Computed values

Q: What does DFT-r2SCAN give for rutile GeO2 (P42/mnm) with H on 2.08% of the O sites (1.5×10²¹ cm⁻³) (periodic array of neutral dopants, at the undoped r2SCAN lattice, no spin-orbit coupling) (remark: not checked against measurements)?
A: The unfolded spectral weight at the Fermi wave vector kF is 57 %, the H-derived fraction of the band at the Fermi level EF is 0.7 % and the wavefunction weight of the undoped band on the replaced atom at kF is 0.9 %.

Q: What does TASK on r²SCAN geometries give for tellurium-doped Si3Ge (P-4m2) containing 3.8×10²⁰ cm⁻³ of substitutional Te_Ge (3.12% of that sublattice) (atomically ordered alloy, neutral dopants on a regular lattice, r2SCAN cell of the dopant-free crystal, SOC off) (remark: not checked against measurements)?
A: The unfolded spectral weight at the Fermi wave vector kF is 66 %, the Te-derived fraction of the band at the Fermi level EF is 9.4 % and the wavefunction weight of the undoped band on the replaced atom at kF is 1.1 %.

Q: What does TASK on r²SCAN geometries give for GaP (F-43m) with Ge on 6.25% of the P sites (1.5×10²¹ cm⁻³) (periodic array of neutral dopants, at the undoped r2SCAN lattice, no spin-orbit coupling) (remark: not checked against measurements)?
A: The unfolded spectral weight at the Fermi wave vector kF is 64 %, the Ge-derived fraction of the band at the Fermi level EF is 16 % and the wavefunction weight of the undoped band on the replaced atom at kF is 4.6 %.

Q: What does LAK on r²SCAN+rVV10 geometries give for 2H-MoS2 (P63/mmc) with N on 2.08% of the S sites (7.7×10²⁰ cm⁻³) (bulk layered crystal, periodic array of neutral dopants, at the undoped r2SCAN+rVV10 lattice, no spin-orbit coupling) (remark: not checked against measurements)?
A: The unfolded spectral weight at the Fermi wave vector kF is 56 %, the N-derived fraction of the band at the Fermi level EF is 10 % and the wavefunction weight of the undoped band on the replaced atom at kF is 0.6 %.

Task: estimate the TASK on r²SCAN geometries result for 3C-SiC (F-43m) with S on 3.12% of the C sites (1.5×10²¹ cm⁻³) (periodic array of neutral dopants, at the undoped r2SCAN lattice, no spin-orbit coupling) (remark: not checked against measurements).
Answer: unfolded spectral weight at the Fermi wave vector kF 67 %, S-derived fraction of the band at the Fermi level EF 4.1 % and wavefunction weight of the undoped band on the replaced atom at kF 0.9 %

Q: What does LAK on r²SCAN geometries give for cubic SrTiO3 (Pm-3m) with W on 3.7% of the Ti sites (6.2×10²⁰ cm⁻³) (periodic array of neutral dopants, at the undoped r2SCAN lattice, no spin-orbit coupling) (remark: not checked against measurements)?
A: The unfolded spectral weight at the Fermi wave vector kF is 70 %, the W-derived fraction of the band at the Fermi level EF is 9.2 % and the wavefunction weight of the undoped band on the replaced atom at kF is 3.6 %.

Q: What does TASK on r²SCAN geometries give for MgZnO2(Pmc21):In_Mg 12.5%, 2.6×10²¹ cm⁻³ (atomically ordered alloy, neutral dopants on a regular lattice, r2SCAN cell of the dopant-free crystal, SOC off) (remark: not checked against measurements)?
A: The unfolded spectral weight at the Fermi wave vector kF is 60 %, the In-derived fraction of the band at the Fermi level EF is 26 % and the wavefunction weight of the undoped band on the replaced atom at kF is 0.8 %.